Computed values

1. Al diffusion along the coincidence interface of Mo(110) with β-Si3N4(0001), matched at 15:2 surface cells, rotated by 19.5°, Si3N4 strained by 3.6% and 1.5%: GGA-PBEsol (remark: the same calculation in r2SCAN missed its lab check; an idealized interface) energy of the segregated solute minus that at its most stable site in bulk Mo -0.28 eV
2. W diffusion along the Mo Σ13(431)[-111] symmetric tilt GB (bcc): GGA-PBEsol (remark: the same calculation in r2SCAN missed its lab check) energy of the segregated solute minus that at its most stable site in bulk Mo 0.01 eV
3. O diffusion along the coincidence interface of Mo(110) with N-terminated WC-type TaN(0001), matched at 15:14 surface cells, rotated by 0.4°, TaN strained by 1.4% and -0.7%: RPBE (remark: the same calculation in r2SCAN missed its lab check; an idealized interface; metastable, as the host can rebuild around the defect) energy of the segregated solute minus that at its most stable site in bulk Mo -2.07 eV
4. O diffusion along the metastable form of the coincidence interface of Mo(110) with two sheets of graphene, matched at 16:22 surface cells, rotated by 6.2°, graphene strained by -0.1% and -2.6%: rev-vdW-DF2 (remark: the same calculation in r2SCAN missed its lab check; an idealized interface; some host atoms leave their sites in the lowest form; the clean interface may be only metastable) energy of the segregated solute minus that at its most stable site in bulk Mo -3.00 eV